Calculated properties

- half-Heusler NbCoSb (110) surface [F-43m]: DFT-r2SCAN work function 4.30 eV
- orthorhombic VMnB3 (010) surface [Cmcm]: DFT-r2SCAN work function 3.53 eV
- Nb2O3 [C2/c], interstitial Ni: DFT-r2SCAN (remark: in a cell of 20 atoms) binding energy of one added Ni atom -3.38 eV, volume that one added Ni atom takes up 10.5 Å³
- SmMoO4Cl [C2/m], (001) surface: r²SCAN+rVV10 (remark: 4f levels left out) semilocal electron affinity 5.18 eV, semilocal ionisation energy 8.23 eV
- tetragonal Ga2SiTe (102) surface [I-42d]: r²SCAN+rVV10 surface energy 0.85 J/m2
- Rb2Zn3GeAs4 [C222]: DFT-r2SCAN density 4.94 g/cm³, energy above competing phases 22 meV/atom, cohesive energy 2.54 eV/atom, states at Fermi level 0.07 per eV per atom
- tetragonal Mg2SeS [P-4m2]: DFT-HSE06 calculated least direct gap 3.84 eV
- triclinic Ag16Ge7SiO24 [P1]: DFT-HSE06 density 6.28 g/cm³, energy above competing phases 12 meV/atom
- cubic In32P31O [P-43m]: r²SCAN+rVV10 volume 25.2 Å³/atom
- HoFe6Ga6 [Immm]: DFT-r2SCAN (remark: 4f moments left out) magnetic moment 1.01 μB/atom
- tetragonal CaCu2O4 [I4_1/a]: r²SCAN+U magnetic moment 0.00 μB/atom
- monoclinic Bi5PS6 [C2/m]: DFT-r2SCAN density 6.84 g/cm³, cohesive energy 2.97 eV/atom
- rhombohedral Mg3TeO6 [R3]: DFT-r2SCAN volume 10.5 Å³/atom
- monoclinic Ba2PtSb2 (20-1) surface [C2/m]: DFT-PBEsol surface energy 0.46 J/m2
- Sc4SeS2 [R-3m]: DFT-r2SCAN elongation of the equilibrium shape 1.13, flatness of the equilibrium shape 1, share of the equilibrium shape on its main form of face 97 %, mean surface energy of the equilibrium shape 0.722 J/m², formation energy of a 5 nm particle -1.594 eV per atom, sphericity of the equilibrium shape 0.81
- monoclinic Y2NiMnO6 [P2_1/c]: DFT-r2SCAN density 5.97 g/cm³, energy above competing phases -41 meV/atom, cohesive energy 6.18 eV/atom